compound  space group  system  method  remark  result
TiMnRh2(110)  P4/mmm, #123  6.5 Å film  DFT-PBEsol  doubtful  spin polarization around the Fermi energy 16.34 %
Cd2OS  Cmc21  -  DFT-HSE06  -  length of lattice vector a 3.654 Å; b-axis lattice constant 13.61 Å; lattice constant c 6.139 Å; ρ 5.938 g/cm3; ⟨dNN⟩ 2.280 Å; minimum nearest-neighbour distance 2.149 Å
BaAg2InSe4  I-42m  -  HSE12s  doubtful: the average over energy may be far from the value at the Fermi level itself, and can even change the other way  density of electronic states g(E) within roughly 0.4 eV on either side of the Fermi level 0.251 states/eV per atom
Ba2CuGa3Ge4  P-4m2, #115  -  optB86b-vdW  doubtful: it includes the strain energy of another functional's geometry  E_f -0.4 eV per atom
Ti4Ir3(10-10)  P63/m, #176  12.9 Å film  DFT-r2SCAN  -  WF 3.8 eV
Sc3Pd2Zn(110)  P4/mmm, #123  4.7 Å film  HSEsol  -  WF 3.5 eV
Au3Al2(10-11)  R-3m, #166  10.5 Å film  DFT (LDA)  -  density of electronic states g(E) within roughly 0.2 eV on either side of the Fermi level 0.366 states/eV per atom
Mg4ZnSe5(11-20)  R3m, #160  8.3 Å film  SCAN  -  EA 3.3 eV
TaV3Mo4  Pmmm, #47  tungsten replacing vanadium (site 1 of 2), 1 in 12  DFT-HSE06  -  density of electronic states g(E) within roughly 0.4 eV on either side of the Fermi level 0.620 states/eV per atom
Hf2TaSe6  C2/m, #12  atomically thin sheet, 1 layer  HSE06+D3(BJ)  -  density of electronic states g(E) within roughly 0.2 eV on either side of the Fermi level 0.259 states/eV per atom
SrScCuSeTe2  Cmcm  (110) surface, 4.0 Å film  DFT-PBEsol  -  EA 3.9 eV
FeNiGa2  P4/mmm, #123  zinc replacing gallium, 1 in 16  DFT-PBEsol  -  density of electronic states g(E) within roughly 0.4 eV on either side of the Fermi level 0.555 states/eV per atom
Pt3Ni3Ge4  Amm2, #38  neutral missing nickel atom (9-fold site), 30-atom cell, from the pure elements  r²SCAN+rVV10  doubtful: it includes the strain energy of another functional's geometry  energy of formation 1.0 eV
La5PSe4  I4/mmm, #139  -  PET-MAD-S 1.6 (machine-learned potential)  -  volume per atom 28 A^3/atom
YScRhNi  F-43m  neutral Sc-on-Rh antisite, 32-atom cell, from the pure elements  r²SCAN+SOC  doubtful: it includes the strain energy of another functional's geometry  energy of formation 2.9 eV
SrCa5Te6  C2/m, #12  iodine replacing tellurium (site 1 of 2), 1 in 18  r²SCAN+SOC  doubtful: it includes the strain energy of another functional's geometry  substitution energy 0.8 eV